First-principles data

Within DFT (LDA), Sn$_3$ZnO$_4$ (P4mm, tetragonal) is found to have a mean atomic volume of 16 Å³ per atom.